Task: estimate the r2SCAN+rVV10 result for Bi1 S4 Te1 (C2).
Answer: net magnetization 0.00 μB per atom

Task: estimate the r²SCAN result for Ga1 Sn5 Sr1 (C2/m).
Answer: density 5.69 g/cm3, formation energy ΔEcp relative to the most competing phases 101 meV per atom, cohesive energy Ec 3.17 eV atom⁻¹ and DOS at the Fermi level 0.18 per eV per atom

Task: estimate the r2SCAN+U result for VPO₄·2H₂O (P2₁/c).
Answer: B0 71 GPa

Task: estimate the HSE06 result for Cu3 Ge1 O4 (C2/m).
Answer: calculated Eg^dir 2.76 eV, density 6.02 g/cm3 and formation energy ΔEcp relative to the most competing phases 5 meV per atom

Q: What does r²SCAN give for N4 Ti1 Zr2 (Pnma)?
A: The enthalpy of formation is -1.74 eV atom⁻¹.

Task: estimate the r²SCAN result for Be2 O5 Zn3 (P2₁).
Answer: enthalpy of formation -2.15 eV atom⁻¹

Task: estimate the r2SCAN+U result for B1 O4 W1 (I4₁/amd).
Answer: net magnetization 0.00 μB per atom

Q: What does r2SCAN+U give for B1 Co1 Mn1 O5 (P2₁/c)?
A: The mean atomic volume is 8.4 Å^3/atom.

Q: What does r2SCAN+U give for Li1 Mo1 O2 (I4₁/amd)?
A: The enthalpy of formation is -2.06 eV atom⁻¹.

Task: estimate the AFQMC on the volume (with the RPA's size correction and r2SCAN's curve) result for Rb3OI (Pm-3m).
Answer: equilibrium volume V0 from auxiliary-field QMC 34.05 Å^3/atom and bulk modulus K calculated with AFQMC 19 GPa

Q: What does r²SCAN give for InMoN2 (P-3)?
A: The enthalpy of formation is -0.30 eV atom⁻¹.

Task: estimate the r2SCAN+rVV10 result for Ru1 Sb1 Te4 (P2/m).
Answer: calculated bandgap energy 0.00 eV

Task: estimate the r²SCAN result for Ba1 Ge1 O6 Te1 (P312).
Answer: mean atomic volume 14.7 Å^3/atom

Task: estimate the r²SCAN result for Al2 O6 W1 (P4₂/mnm).
Answer: mean atomic volume 9.6 Å^3/atom

Q: What does r2SCAN+rVV10 give for As1 Pt1 Sc1 (F-43m)?
A: The mean atomic volume is 19.0 Å^3/atom.

Q: What does r2SCAN+U give for Cu3VO3 (P-3)?
A: The mean atomic volume is 10.7 Å^3/atom.

Q: What does r²SCAN give for Ag1 Ba1 Ta1 (P-3m1)?
A: The mean atomic volume is 33.9 Å^3/atom.

Q: What does r2SCAN+rVV10 give for Mg1 Mn1 Se6 Ta2 (P1)?
A: The mean atomic volume is 22.9 Å^3/atom.

Q: What does r2SCAN+rVV10 give for La2 O5 Sn2 (P2₁/m)?
A: The enthalpy of formation is -2.73 eV atom⁻¹.

Task: estimate the r2SCAN+U result for Ni7 O8 (Fm-3m).
Answer: B0 191 GPa

Q: What does PBEsol give for FeCuAlGe (F-43m)?
A: The density is 7.38 g/cm3, the formation energy ΔEcp relative to the most competing phases is 257 meV per atom and the DOS at the Fermi level is 0.68 per eV per atom.

Q: What does HSE06 give for Cd2 Fe2 S10 Zn5 (P-4)?
A: The calculated bandgap energy is 1.89 eV.

Q: What does r2SCAN+rVV10 give for S7 Si3 (P-1)?
A: The calculated bandgap energy is 2.76 eV.

Q: What does r²SCAN give for C2 Hf3 Pt1 (P6₃/mmc)?
A: The B0 is 210 GPa.

Task: estimate the r2SCAN+rVV10 result for Ni2 O5 W1 (P-1).
Answer: largest local moment 1.62 μ_B, magnetisation μ0M 0.00 T and ferromagnetic stabilization energy relative to the lowest competing magnetic order -13 meV per magnetic atom

Task: estimate the r²SCAN result for Mn3 N3 Zr1 (P6₃/mmc).
Answer: density 6.00 g/cm3, cohesive energy Ec 5.08 eV atom⁻¹ and DOS at the Fermi level 0.25 per eV per atom

Task: estimate the r2SCAN+rVV10 result for PbGeTe2 (R3m) (no spin).
Answer: shear modulus of elasticity 20.6 GPa and Young's modulus of elasticity 51.7 GPa

Task: estimate the r²SCAN result for Be7 Pd8 (Pm-3m).
Answer: density 8.76 g/cm3, cohesive energy Ec 4.53 eV atom⁻¹ and DOS at the Fermi level 0.166 per eV per atom

Q: What does r²SCAN give for Bi8 Ir1 O15 (P1)?
A: The energy gain ΔE of the spin-spiral (SS) state vs. the lowest collinear state is 0.0 meV per magnetic atom, the twist rate of the spin spiral is 0 ° per nm, the deviation from collinearity of the nearest mutually rotated spins in the spin spiral is 0.00 degrees and the relative reduction in the energy cost of a spin twist due to competing magnetic couplings is 35 %.

Task: estimate the r²SCAN result for Ni2 Pd2 Pt1 (I4/mmm).
Answer: net magnetization 0.59 μB per atom

Task: estimate the r²SCAN result for La1 N3 Sc2 (P-3m1).
Answer: net magnetization 0.00 μB per atom

Task: estimate the r²SCAN result for In1 Nb1 O3 (Pbca).
Answer: net magnetization 0.00 μB per atom